According to PET-OMAD-S (machine-learned potential), CsInBr2 (R-3m) has a single-crystal elastic constant C44 of 11.75 GPa, a polycrystalline Poisson's ratio ν (Hill average) of 0.335, a polycrystalline P-wave velocity of 2.405 km s⁻¹, a S-wave velocity of the polycrystalline material of 1.199 km s⁻¹ and a Debye temperature (elastic) of 117.2 K.